compound; case; theory; remark; E_bind (>0 if bound) with respect to 2 separate F_i at 4.2 Å inside a-Al2O3, E_F at the a-InGaZnO4 valence-band maximum [eV]; interstitial-F binding energy (positive if bound) relative to 2 separate F_i 4.2 Å into amorphous Al2O3, Fermi energy at the a-InGaZnO4 gap center [eV]; E_B (bound if positive) relative to 2 separate interstitial F atoms at 4.2 Å in a-Al2O3, for E_F = E_CBM(a-InGaZnO4) [eV]
missing O atom with 2 F atoms added, near the boundary of amorphous Al2O3 on amorphous InGaZnO4; depth in a-Al2O3 = 2.0 Å, relative to interface 2; r²SCAN; "one site in one model; a lower structure may be missing; not checked against measurements"; 1.60; 1.60; 1.60